DFT results

SrLa4 (I4/mmm) was studied in DFT-PBEsol, where its lattice constant a equals 3.681 Å and its lattice constant c equals 27.04 Å. Oxygen at the carbon position (OC) (next to 4 Si) in Ge$_7$Si$_7$C$_2$ (P1) (site fraction 1/4) was studied in DFT-r2SCAN, where its lattice constant a equals 3.854 Å, its lattice constant b equals 6.497 Å, its lattice constant c equals 12.42 Å, its mean distance from the doped site to its 4 nearest neighbours equals 2.513 Å and its change in volume per atom equals 3.857 %.